Calculated properties

compound, symmetry, system, functional, remark, result
"zb-AlN:Mg,Ta with Mg on 8.33% and Ta on 4.17% of cation sites", -, "cell and ions relaxed to zero stress, single Al42Mg4Ta2N48 SQS cell", DFT (LDA), not checked against measurements, total energy difference with respect to the wurtzite phase 89.7 meV per formula unit
amorphous InGaZnO4 surface bearing 6.9 OH groups per nm², -, "reaction [C6H6N]* + MoO2Cl2 → Cl* + [C6H6N]MoO2Cl at a full inhibitor layer of aniline (bound by aniline + OH* → C6H6N* + H2O; 4.3 per nm²), surface cell area 1.16 nm², p = 10 Pa", transition-state theory on HSE06-D3(BJ)//r2SCAN+rVV10, "not checked against measurements; from a constrained structure, not a true saddle; one patch of a glass that a learned potential made; the slab has a lower form; with estimated vibrations", Arrhenius activation energy referenced to the adsorbed state at 400 °C 0.86 eV; log10[k(400 °C)/s⁻¹] for the adsorbed precursor state reacting 6.2; log10 of the reverse rate constant in s⁻¹ at 400 °C 4.2; log10 of the reactive uptake coefficient at 400 °C -5.8
alpha-quartz silicon dioxide, "P3_221, trigonal", "(As(Si)–N(O)) defect complex, charge +1, spin 1/2, about C1 symmetry, nucleus: N with 1 As at 1.76 Å and 1 Si at 1.76 Å, part of the defect and with the most spin", r2SCAN on HSE06 geometries, in a test radical the isotropic part was over 25% off the all-electron value, a_iso(¹⁴N) 51.6 MHz; ¹⁴N anisotropic hyperfine constant b (A∥ = a + 2b) 40.6 MHz
the reaction MoO2Cl2* → MoOCl2* + O* on Mo(321), -, -, harmonic transition-state theory on RPBE//rev-vdW-DF2, it probably has a faster way to split, "lg(k_fwd/s⁻¹) at 200 °C 10.1; lg(k_fwd/s⁻¹) at 300 °C 10.6; lg(k_fwd/s⁻¹) at 400 °C 11.0; common logarithm of the rate constant of the back reaction in s⁻¹ per site, at 300 °C and unit coverages 7.0; log10 of the reaction probability per gas-surface collision at 300 °C 0.0"
Si3N4, -, "recoiling Si atom, β-Si3N4 structure, bonded to 4 N, 182-atom cell at 0 K, kicked about 3° off [11-20], 25° from pointing at a bonded neighbour, on a line that passes 0.7 Å from the N atom 1.6 Å ahead, one trajectory after a recoil of 39.1 eV", RPBE on r2SCAN geometries, not checked against measurements, trajectory maximum of E_pot − E_pot(perfect crystal) 31.25 eV
"Si(100)-(2×1), with one H on each dimer atom", -, "band of the symmetric Si-Cl stretch of Cl bonded to Si (mixed with the motion of the slab's own bonds; Si-Si stretch of Si bonded to three Cl and Si; one mode per cell) at the reacting site after the step Si-H* + SiCl4 → Si-SiCl3* + HCl, 1.2 nm² cell", r2SCAN+rVV10, "the product may have lower forms; less sure, as it couples to atoms that were held", harmonic normal-mode frequency 393 cm⁻¹; ν̃_harm with H replaced by ²H 393 cm⁻¹
gaseous ZrCl2(OMe)2, -, name: dichlorodimethoxozirconium, binary-encounter-Bethe (BEB) theory on Hartree-Fock orbitals with an ωB97M-V threshold, not checked against measurements; Hartree-Fock's electronic state may differ from DFT's, total electron-impact ionization cross section at the peak 18.2 Å²; electron energy at the peak of the ionisation cross section 80 eV
the reaction Al(CH3CH(CH2)CH3)(Cp)* → Al(Cp)* + CH3CH(CH2)CH3* on Al/Ni-terminated NiAl(110), -, -, r2SCAN+rVV10//rev-vdW-DF2, the same calculation in rev-vdW-DF2 missed its lab check, activation energy from the adsorbed reactant 0.31 eV
monoclinic HfO2, P21/c, "Pb on Hf's site, net spin 0 μB at charge 0 and 1 μB at charge -1", DFT-HSE06, one charge is never the lowest (negative U); the host also self-traps holes; such values missed their lab check, full width at half maximum of the emission band at 0 K for hole capture at charge -1 0.58 eV
otherwise clean Ge(001)-2×1, -, "reaction H* + Cl* → HCl(g) (recombinative desorption) at the two atoms of one dimer (Ge-H and Sn-Cl), 2.56 nm² cell", transition-state theory on RPBE//r2SCAN+rVV10, r2SCAN+rVV10 missed its lab check on barriers; the products lie above the transition state; the reference surface relaxed to a lower form, log10 of the rate constant in s⁻¹ at 300 °C 1.2; log10 of the rate constant in s⁻¹ at 400 °C 2.9; log10 of the rate constant in s⁻¹ at 500 °C 4.3
bare monoclinic WO3(001) substrate, -, "ordered monolayer of the carboxylic acid C13H26O2 (R-COOH → RCOO* + H*, R = dodecyl, H* on a surface anion)", rev-vdW-DF2, "not checked against measurements; a small difference, which magnifies errors; at one density or more, protons moved, so the layer isn't quite the equation's product", differential reaction energy per molecule from 1.84 to 3.69 molecules/nm² (negative = favorable) -2.3 eV
ZrO2 in the antipolar Pbca structure with a cation-site Ti doping level of 6.25%, -, "coherent with the (001) plane of the polar phase at +3% biaxial strain, in its own most stable orientation, one SQS supercell (Zr30Ti2O64)", HSE06 on r2SCAN+rVV10 geometries, not checked against measurements, "highest occupied level relative to that of the polar Pca2_1 film, aligned at the anions -0.03 eV; conduction band edge relative to that of the polar Pca21 film, with levels aligned at the anions -0.28 eV"
OH-terminated α-Al2O3(0001) with 15.3 bridging OH nm⁻², -, "band of the Mo-O stretch of O bonded to Al and Mo (one mode per cell) at the reacting site before the step O-H* + O-MoF5* → (O)2MoF4* + HF (earlier: MoF6 binds at O-H and loses F as HF), cell area 1.4 nm²", r2SCAN+rVV10, -, "average bond length for the stretching mode 1.759 angstrom; interatomic force constant along the bond axis, from the Cartesian Hessian 31.9 eV/Å²; relative weight of the specified vibration in the band 73 %"
phosphosilicate glass (PSG) with P:Si = 1:8 (Si32P4O74 model), -, "one HF molecule, at the bottleneck of one simulation cell, within a ring of 8 Si, 1 P and 9 O, centered 2.24 Å from the nearest atom of the unperturbed glass, shortest contact H···O 1.51 Å", PBE0-D3(BJ) on r2SCAN+rVV10 geometries, not checked against measurements; the glass is a bond-switching model, "E_a for permeation (highest transition state on the easiest route through the glass vs. the free gas) 0.13 eV; diffusion barrier (highest point on the lowest-barrier path through the glass, relative to the lowest-energy site) 0.82 eV"
vacant N site near the interface of SiO2 on both polar faces of GaN, -, "3.9 Å into the GaN from interface 1, the Ga face, (0001), of GaN against SiO2, at a site bonded to 4 Ga, Fermi level at the VBM of GaN, against N2 molecules", DFT-HSE06, one site in one model; not converged with the cell's size; not checked against measurements, formation energy of the defect with charge q = +3 0.04 eV
hydrolysis of the Si-Si bond in SiH(SiH3)2-SiH3 (a cluster model of silicon) in aqueous solution, -, "extra explicit H2O: 3, medium: pure water, mechanism: direct with no adduct", PBE0-D3(BJ)/SMD//B3LYP-D4, this method missed its lab check; the change with temperature is unreliable, common logarithm of the transition-state theory (TST) rate per bond per second in pure water at 80 °C -8.6; common logarithm of the transition-state theory (TST) rate per bond per second in pure water at 160 °C -5.9
gas-phase dissociative ionization e⁻ + BBr3(OMe2) → BBr2(OMe2)⁺ + Br + 2 e⁻, -, -, r2SCAN-D4//ωB97X-D3(BJ), not checked against measurements, thermochemical threshold E_th(0 K) 9.38 eV
"bare CoSi2(111), ending in a Si-Co-Si trilayer", -, "C atom (bonded to 3 H and Si; one of 3 alike) of intact adsorbed SiMe3(OH), coverage 0.91 per nm²", r2SCAN on r2SCAN+rVV10 geometries, -, net Bader charge of the carbon atom in the ground state -0.76 e; highest minus lowest initial-state C 1s core-level shift (CLS) among like atoms 0.27 eV
La_Hf–V_O complex at the 180° (110) domain wall in orthorhombic Pca2_1 Hf0.5Zr0.5O2, -, "tetragonal distortion pattern reversed, polar layers aligned, cation layers alternating along c, charge state +1, defect pair at (0, 0, 0) and (0.25, -0.25, 0.25) in the nonpolar parent cell, 3-fold coordinated O site, wall area 74 Å² per pair", r2SCAN+rVV10, "not checked against measurements; the defect changes its form as the wall passes; a layer can be half reversed, so the wall's places are only nominal; uncorrected for its images' field, which can attract the wall", "defect binding energy at the domain wall, where positive values favor binding 1.061 eV"
the reaction Al(CH3CH(CH2)CH3)2* + Ta(CH3)3Cl2* → Al(CH3CH(CH2)CH3)2Cl* + Ta(CH3)3Cl* on Al-terminated Al3Ta(110), -, -, r2SCAN+rVV10//rev-vdW-DF2, "this method puts whole depositions too far uphill; an adsorbed state has a lower form, perhaps behind a barrier; a pose with a barely broken bond is lower", reaction energy with each species adsorbed separately -2.30 eV
HI* + O* → OH* + I* on an Si-terminated Mo3Si(110) slab, -, -, rev-vdW-DF2, not checked against measurements, reaction energy with each species adsorbed separately -1.02 eV
gas-phase reaction Ni(tmeda)Cl2 + SiH2Cl2 → NiH(tmeda)Cl + SiHCl3, -, tmeda: tetramethylethylenediamine, ωB97X-D3(BJ), -, length of the newly formed Si–Cl bond in the second product 2.03 angstrom; Mayer bond order of the new Si-Cl bond in the second product 1.22; net charge on Si in the second product from Hirshfeld population analysis 0.35 e
pristine TiN(100), -, "bis(ethylcyclopentadienyl)ruthenium adsorbed on a full inhibitor layer of benzenethiol (bound by PhSH → C6H5S* + ½ H2; 2.8 per nm²), 1.78 nm² supercell", r2SCAN+rVV10, -, "shortest H–C distance between the molecule and an inhibitor (H in the molecule, C in the inhibitor) 2.63 angstrom; height of the precursor's Ru relative to the undisturbed layer's topmost non-H atom 1.6 angstrom; q_Bader of the adsorbed molecule -0.01 e"
gaseous NiF3, -, name: nickel trifluoride, B2GP-PLYP-D3(BJ)//ωB97X-D3(BJ), not checked against measurements, vertical detachment energy of the anion 5.62 eV